Q: What does HSE06 on r²SCAN geometries give for an O atom (bonded to 1 In and 2 Ga; 3.09 Å from the defect) at interstitial H (charge -1; as H on metal; nearest metals Ga at 1.8 Å, In at 2.0 Å, Zn at 2.3 Å, Ga at 2.9 Å and In at 3.2 Å) in InGaZnO₄ in the amorphous state (remark: such values missed their lab check; a learned potential made the glass; usually not the lowest form at this charge; includes a lasting rearrangement of the glass)?
A: The electric quadrupole coupling constant C_Q of the O-17 nucleus is 4.00 MHz.